Calculated properties

Compound  Symmetry  Method  Result
trigonal Zr2Nb2VN5  P3m1  r2SCAN  formation energy -1.33 eV/atom
tetragonal MgSb2  I4_122  optB86b-vdW  volume 30.7 Å³/atom